DFT results

formula & symmetry & method & remark & bulk elastic modulus [GPa] \\
\hline
NbO$_4$Sr$_2$ & I4/mmm & MACE-MPA-0 (machine-learned potential) & - & 118 \\
AsCoTi & Pnma & SevenNet-l3i5 (machine-learned potential) & - & 148 \\
CsKTl2Se4 & I422 & LDA & - & 25 \\
stannite CuGaSe$_4$Zn$_2$ & I-42m & PET-OMAD-S (machine-learned potential) & - & 65 \\
ZrNiSi2 & Cmcm & PBEsol & - & 171 \\
AcLaTl2Te4 & P2/m & HSE06 & - & 28 \\
Al$_4$Se$_2$SiSn & I-4 & HSE06 & - & 58 \\
Al$_5$Cr$_4$ & I4/mmm & r2SCAN & doubtful & 78 \\
CdCu$_2$In$_2$Se$_5$ & Cm & PBEsol & - & 60 \\
Sn3Si2 & R3m & PET-OMAD-S (machine-learned potential) & - & 53 \\
Ru2Te3 & R-3 & PET-OMat-S (machine-learned potential) & - & 59 \\
Ca2Pd4Ga3Si & P-4m2 & MACE-MPA-0 (machine-learned potential) & doubtful: it relaxed to a cell whose proportions differ from the given one's by over 8% & 76 \\
Al$_3$As$_6$Ga$_4$InSb$_2$ & Cm & PET-MAD-S 1.6 (machine-learned potential) & - & 60 \\
Ta5NbW & Cm & PET-OMAD-S (machine-learned potential) & - & 181 \\
C$_5$Hf$_4$Zr & I4/mmm & PBEsol & - & 247 \\
Cs$_5$Na$_3$Te$_8$ & Cm & PET-OMat-S+D3(BJ) (machine-learned potential) & - & 14 \\
Se$_6$SnTi$_2$ & P-31m & rev-vdW-DF2 & - & 36 \\
Pd$_3$Se$_2$Te$_2$ & Cm & PBEsol & - & 94 \\
SrFe2O6 & P-31m & r2SCAN & not the ground state & 115 \\
CaS$_2$Sn & P4/mmm & PET-MAD-S 1.6+D3(BJ) (machine-learned potential) & - & 60 \\
Cu$_2$FeNi & P4mm & EAM (force field) & - & 138 \\
Al$_3$PtSi$_2$Y$_3$ & P-62m & PBEsol & - & 107 \\
Cs2MgBrCl3 & Immm & r2SCAN & - & 20 \\
CoPdZr$_4$ & P4/mcc & EAM (force field) & - & 127 \\